We ran ωB97M-V with measured sublimation enthalpies on the reaction IrF6(g) + 3/2 SiH4(g) → Ir(s) + 3/2 SiF4(g) + 3 H2(g) (remark: this method missed its lab check) and found that its ΔH_298K for the reaction is -15.55 eV.
When the reaction Rh(C2H4)2Cp(g) + 1/4 CH3OH(g) → Rh(s) + 2 C2H4(g) + 5/2 C2H2(g) + 1/4 CO(g) + 1/2 H2(g) is calculated with ωB97M-V with measured sublimation enthalpies (remark: this method missed its lab check), the ΔH_298K for the reaction is 4.74 eV.
We ran ωB97M-V with measured sublimation enthalpies on the reaction MoCp(CO)2(NO)(g) + 5/2 CH3OH(g) → Mo(s) + CpH(g) + 9/2 HCHO(g) + NO(g) (remark: this method missed its lab check) and found that its ΔH_298K for the reaction is 3.98 eV.
When the reaction Nb(CH3O)5(g) + Si2H6(g) → NbSi2(s) + 5 CO(g) + 21/2 H2(g) is calculated with CCSD(T) with measured sublimation enthalpies and rev-vdW-DF2's formation energy of the solid, the ΔH_298K for the reaction is 5.20 eV.
We ran ωB97M-V with measured sublimation enthalpies on the reaction Ru(dmpd)2(g) + 14 HCOOH(g) → Ru(s) + 28 CO(g) + 25 H2(g) (dmpd: 2,4-dimethylpentadienyl) (remark: this method missed its lab check) and found that its ΔH_298K for the reaction is 22.42 eV.
We ran CCSD(T) with measured sublimation enthalpies and rev-vdW-DF2's formation energy of the solid on the reaction 14 Al(CH3)2Cl(g) + TiF4(g) → Al3Ti(s) + 7 Al(CH3)Cl2(g) + 4 AlF(g) + 21 CH3(g) and found that its ΔH_298K for the reaction is 40.52 eV.
We ran CCSD(T) with measured sublimation enthalpies and rev-vdW-DF2's formation energy of the solid on the reaction Ir(C2H4)2Cp(g) + 4 AlH(CH3)2(g) → IrAl(s) + AlCp(g) + 2 Al(CH3)3(g) + 2 C2H4(g) + H2(g) + 2 CH4(g) and found that its ΔH_298K for the reaction is -3.76 eV.
We ran ωB97M-V with measured sublimation enthalpies and rev-vdW-DF2's formation energy of the solid on the Ni(CO)4(g)/Si2H6(g) process that deposits one formula unit of solid NiSi2 and evolves 4 CO(g) and 3 H2(g) (remark: this method missed its lab check) and found that its ΔH_298K for the reaction is -0.79 eV.
We ran ωB97M(2) with measured sublimation enthalpies and rev-vdW-DF2's formation energy of the solid on the reaction TaCp(CO)4(g) + Si2H6(g) → TaSi2(s) + 5/2 C2H4(g) + 4 CO(g) + 1/2 H2(g) (remark: the same calculation in ωB97M-V missed its lab check) and found that its ΔH_298K for the reaction is 0.98 eV.
When the reaction 3 Al(CH3)3(g) + NiCl2(g) → NiAl(s) + 2 Al(CH3)2Cl(g) + 5 CH3(g) is calculated with CCSD(T) with measured sublimation enthalpies and rev-vdW-DF2's formation energy of the solid, the ΔH_298K for the reaction is 3.35 eV.
When the reaction 3 Mo(C6H6)2(g) + SiH3CH3(g) → Mo3Si(s) + 37/6 C6H6(g) + 5/2 H2(g) is calculated with ωB97M(2) with measured sublimation enthalpies and rev-vdW-DF2's formation energy of the solid (remark: the same calculation in ωB97M-V missed its lab check), the ΔH_298K for the reaction is -4.49 eV.
When the reaction RhH(PF3)4(g) + Al(C2H5)3(g) → RhAl(s) + 4 PF3(g) + 3 C2H4(g) + 2 H2(g) is calculated with CCSD(T) with measured sublimation enthalpies and rev-vdW-DF2's formation energy of the solid, the ΔH_298K for the reaction is 2.04 eV.